Calculated properties

With r2SCAN+D3(BJ), we obtain for half-Heusler AsHfIr in No. 216 a cell volume per atom of 18.7 Å3/atom.

Calculations on BaCa4La2Ni2Sr in No. 139 with CHGNet 0.3.0 (machine-learned potential) yield a cell volume per atom of 37.1 Å3/atom.

With DFT-LDA, we obtain for MgZr3N (magnesium zirconium nitride) in No. 221 an average DOS within approximately ±0.2 eV of the Fermi level of 0.464 states/eV per atom, a shear modulus (VRH average) of 73.72 GPa, a polycrystalline Young's modulus (Hill) of 188.8 GPa, a second-order elastic constant C11 of 250.5 GPa, a second-order elastic constant C12 of 89.58 GPa and a second-order elastic constant C44 of 69.54 GPa.

Calculations on Pt4GaSi in P4/mmm with HSE yield a second-order elastic constant C33 of 350.6 GPa, a second-order elastic constant C44 of 62.73 GPa, a Poisson's ratio (Hill) of 0.329, a vL (polycrystal) of 4.565 km/s, a transverse sound velocity vt of the polycrystalline aggregate of 2.305 km/s and a Debye temperature derived from elastic moduli of 307.1 K.

With r²SCAN, we obtain for KScTe2 (potassium scandium telluride) in No. 194 (remark: without LO-TO splitting) an ω_max(Γ) of 248 1/cm.

Calculations on ordered Ge0.25Si0.75 in No. 164 with HSE yield a cell volume per atom of 20.7 Å3/atom.

With optPBE-vdW, we obtain for HfAuAl intermetallic in No. 189 an average DOS within approximately ±0.2 eV of the Fermi level of 0.380 states/eV per atom and a ΔE relative to F-43m of -35.80 meV per atom.

With r2SCAN+rVV10, we obtain for KAlGe in P-6m2 a formation energy per atom of -0.21 eV per atom.

With GGA-PBEsol, we obtain for Pb3SSnTe3 in No. 25 (remark: without LO-TO splitting) an ω_max(Γ) of 198 1/cm.

With DFT-LDA, we obtain for Al2SnTe in I-42d a reciprocal of the direction-averaged inverse hole effective mass of 0.166 m_0, a shear modulus (VRH average) of 26.50 GPa, a polycrystalline Young's modulus (Hill) of 67.23 GPa, a second-order elastic constant C11 of 72.37 GPa and a second-order elastic constant C12 of 37.69 GPa.

Calculations on MnFeInGa intermetallic in No. 47 (-3% biaxial strain in the (010) plane, other dimensions held) with optB88-vdW yield a magnetic moment per atom of 1.12 Bohr magnetons per atom.

Calculations on P6Si5Sn in No. 8 with rVV10 yield a shear modulus (VRH average) of 26.86 GPa, a polycrystalline Young's modulus (Hill) of 66.05 GPa, a Γ-point frequency of the computational cell's topmost phonon branch of 508.3 1/cm, an excess enthalpy over a mechanical mixture of R3m SnP and R3m SiP of 25.16 meV per atom and a Poisson's ratio (Hill) of 0.229.